{"formula": "gas-phase reaction TiCp(OMe)3 + H2 → TiCpH(OMe)2 + MeOH", "xc": "PBE0-D3(BJ)", "remark": "not checked against measurements", "reaction enthalpy at 298 K [kJ/mol]": 108.6, "reaction entropy at 298 K and 1 bar [J/(mol K)]": 36}
{"formula": "the gas-phase abstraction MoCl5 + SiCl3 → MoCl4 + SiCl4", "xc": "PW6B95-D3(BJ)//ωB97X-D3(BJ)", "remark": "the same calculation in ωB97M-V missed its lab check on transition metals' reaction enthalpies", "reaction enthalpy at 298 K [kJ/mol]": -270.0}
{"formula": "gas-phase reaction TiHF3 → TiF2 + HF", "xc": "CCSD(T)//PBE0-D3(BJ)", "remark": "not checked against measurements", "reaction enthalpy at 298 K [kJ/mol]": 296.0}
{"formula": "gas-phase oxidative addition Ru(C2H5)Cp(CO) + SiH2Cl2 → Ru(SiH2Cl)(C2H5)CpCl(CO)", "xc": "PBE0-D3(BJ)//ωB97X-D3(BJ)", "remark": "the same calculation in ωB97M-V missed its lab check on transition metals' reaction enthalpies; the bond is only partly broken in the product", "reaction enthalpy at 298 K [kJ/mol]": -43.4}
{"formula": "gas-phase ligand exchange between BCl₃ and SiH₃N(CH₃)₂ to form BCl₂N(CH₃)₂ and SiH₃Cl", "xc": "CCSD(T)//ωB97X-D3(BJ)", "remark": "not checked against measurements", "reaction enthalpy at 298 K [kJ/mol]": -109.0}
{"formula": "gas-phase reaction Ge(OiPr)4 + H2S → Ge(OiPr)3(SH) + iPrOH", "xc": "PBE0-D3(BJ)", "remark": "not checked against measurements", "reaction enthalpy at 298 K [kJ/mol]": -8.4, "reaction entropy at 298 K and 1 bar [J/(mol K)]": 46}
{"formula": "gas-phase reaction MoOBr3 → MoBr3 + O", "xc": "ωB97M-V//PBE0-D3(BJ)", "remark": "not checked against measurements", "reaction enthalpy at 298 K [kJ/mol]": 569.4}
{"formula": "gas-phase reaction VEt4 → VHEt3 + C2H4", "xc": "ωB97M(2)//PBE0-D3(BJ)", "remark": "not checked against measurements", "reaction enthalpy at 298 K [kJ/mol]": 135.0}
{"formula": "gas-phase reaction Mg(acac)2 + H2O → Mg(OH)(acac) + Hacac", "case": "acac: acetylacetonato", "xc": "ωB97M(2)//PBE0-D3(BJ)", "remark": "not checked against measurements", "reaction enthalpy at 298 K [kJ/mol]": 139.9}
{"formula": "gas-phase reaction SeH(OEt) → SeH(OH) + C2H4", "xc": "ωB97M(2)//PBE0-D3(BJ)", "remark": "not checked against measurements", "reaction enthalpy at 298 K [kJ/mol]": 70.9}
{"formula": "vapor-phase SiH₂ insertion into a bond of InF₃ producing In(SiH₂F)F₂", "xc": "PW6B95-D3(BJ)//ωB97X-D3(BJ)", "reaction enthalpy at 298 K [kJ/mol]": -366.0}
{"formula": "gas-phase reaction GaCp + H2O → Ga(OH) + CpH", "xc": "r²SCAN-D4//PBE0-D3(BJ)", "remark": "not checked against measurements", "reaction enthalpy at 298 K [kJ/mol]": 51.0}